Calculated properties

* TlTaS3 (Pnma, #62), Tl_S center, site 4c at 0.31 0.25 0.5: r2SCAN with HSE06 band edges (remark: further charges may be stable) transition level above valence band (+3/+2) 0.64 eV, transition level below conduction band (+3/+2) 0.46 eV
* cubic GaAs, Cu_Ga–Ga_As: r2SCAN (remark: Cu_Ga–Ga_As(+2) can rearrange into a lower defect; Cu_Ga–Ga_As can rearrange into a lower defect) metastable transition level above valence band (+2/+1) 0.19 eV
* SrAu2O4 (I4_1/a, #88), Au_i center, in equilibrium with the phases into which the crystal would decompose: r2SCAN with HSE06 band edges formation energy with Fermi level at valence band top (charge +2) 2.34 eV, formation energy with Fermi level at valence band top (charge +1) 2.31 eV, formation energy with Fermi level at valence band top (charge -1) 7.71 eV
* YBO2Se (Cmc2_1, #36), (110) surface, Se-terminated, with Y beneath, from the bulk band edges: HSE06 electron affinity 2.56 eV
* Ti2TaO6 (P4_2nm, #102), (110) surface, terminated by 3 O, with Ti4Ta2O6 beneath: r2SCAN+U surface energy 0.88 J/m2
* Na2Ni(SeO4)2·2H2O (P-1), (01-2) surface, ending in H over H, 2 O and Na: r2SCAN+U moment within spheres of topmost atoms (Ni) 1.72 μB
* black dioptase (CuSiO3) (R-3), (11-20) surface, ending in 2 O over Si: r2SCAN filled surface states above valence top 0.94 eV, empty surface states below conduction bottom 0.35 eV, tensile surface stress averaged over directions -0.2 N/m
* Ba2As2S5 (Pca2_1, #29), (100) surface, terminated by S (out of AsS), with As (out of AsS) and S beneath, from the bulk band edges: r2SCAN+rVV10 ionization energy 5.55 eV
* zinc blende InP, C_P–Zn_In: HSE06 binding energy (positive if they attract) (C_P(-1) + Zn_In(-1) + h⁺ → C_P–Zn_In(-1)) -0.12 eV, binding energy (positive if they attract) (C_P(-1) + Zn_In(-1) → C_P–Zn_In(-2)) -0.56 eV
* Ca3AlP3 (Pnma), Al on Ca's site, site 4c at 0.27 0.25 0.29: HSE06 transition level above valence band (+1/0) 1.54 eV, transition level below conduction band (+1/0) 0.02 eV
* Sc2TeO6 (P42/mnm), Sc vacancy, in the growth that favours it most: r2SCAN with HSE06 band edges (remark: further charges may be stable) formation energy with Fermi level in mid gap 3.55 eV
* TmNi2P2 (I4/mmm, #139), neutral V_P center, P-rich: r2SCAN defect formation energy 2.57 eV
* Ga2TeS2 (Cc, #9), Te_Ga center, site 4a at 0 0.07 0: HSE06 (remark: further charges may be stable) transition level above valence band (-1/-2) 2.14 eV, transition level below conduction band (-1/-2) 0.39 eV, transition level above valence band (-2/-3) 2.39 eV, transition level below conduction band (-2/-3) 0.14 eV
* MnPSe3 (R-3, #148), (10-11) surface, Se-terminated, with Mn, Se, Se and P beneath: r2SCAN+rVV10 tensile surface stress averaged over directions 0.3 N/m
* Mg2Te3O8 (C2/c, #15), (100) surface, O-terminated, with Te beneath: r2SCAN mean surface energy 0.52 J/m², mean tensile surface stress averaged over directions 0.2 N/m
* Ag2GeTe2Se (Cmc2_1, #36), (110) surface, GeTeSe-terminated, with Ag beneath: r2SCAN+rVV10 tensile surface stress averaged over directions 0.2 N/m